Computed values

With r2SCAN+rVV10, we obtain for the (010) facet of RhSbAs (P21/c, No. 14) a surface energy of 1.38 J/m2.
Calculations on the (01-11) surface of Sr24Hf5SiO36 (P-3) with r²SCAN yield a surface energy of 0.94 J/m2.
With r2SCAN+rVV10, we obtain for the (210) facet of BeSiAs2 (Pna21, No. 33) a surface energy of 1.09 J/m2.
Calculations on the (113) facet of Fe6CoSi (P4/mmm, No. 123) with r²SCAN yield a surface energy of 2.43 J/m2.
Calculations on the (111) surface of CaLaGa3OS6 (P21) with r²SCAN yield a surface energy of 0.68 J/m2.
With r2SCAN+D4, we obtain for the (100) surface of Th2CI3 (C2/m) a surface energy of 0.16 J/m2.
Calculations on the (221) facet of La6Zn2O10(O2) (Cm, No. 8) (alternative termination) with r²SCAN (remark: may be polar) yield a surface energy of 0.86 J/m2.
With r2SCAN+rVV10, we obtain for the (10-14) facet of Bi2Mg4O9 (P-3c1, No. 165) a surface energy of 1.57 J/m2.
Calculations on the (111) facet of HoRuSi2 (P21/m, No. 11) with r²SCAN yield a surface energy of 1.49 J/m2.
Calculations on the (10-11) surface of TaBe3 (R-3m) with r²SCAN yield a surface energy of 2.99 J/m2.
Calculations on the (111) facet of BaLaAlO4 (P212121, No. 19) with r²SCAN yield a surface energy of 1.10 J/m2.
With r²SCAN, we obtain for the (001) facet of Sr4Hf3SnO12 (P-1, No. 2) a surface energy of 1.31 J/m2.